At the harmonic transition-state theory on optB88-vdW//rev-vdW-DF2 level, the elementary step Ru(C₂H₅)(CO)₂* + * → Ru(C₂H₅)(CO)* + CO* on Ru(101̄5) (remark: the same calculation in rev-vdW-DF2 missed its lab check on barriers) shows a decadic logarithm of the forward rate coefficient in s⁻¹ at 200 °C of 12.6, a decadic logarithm of the forward rate coefficient in s⁻¹ at 300 °C of 12.7, a decadic logarithm of the forward rate coefficient in s⁻¹ at 400 °C of 12.7 and a lg(k_rev/s⁻¹) at 300 °C, site-normalised, unit coverages of 12.0.

At the harmonic transition-state theory on RPBE//rev-vdW-DF2 level, the reaction Rh(EtCp)(chd)* → Rh(EtCp)* + chd* on Rh(211) (chd: 1,3-cyclohexadiene) (remark: DFT didn't follow the whole path) shows a decadic logarithm of the forward rate coefficient in s⁻¹ at 200 °C of 13.0, a decadic logarithm of the forward rate coefficient in s⁻¹ at 300 °C of 13.1, a decadic logarithm of the forward rate coefficient in s⁻¹ at 400 °C of 13.1, a lg(k_rev/s⁻¹) at 300 °C, site-normalised, unit coverages of -5.7 and a log10 of the reactive uptake coefficient per gas-surface collision at T = 300 °C of -1.1.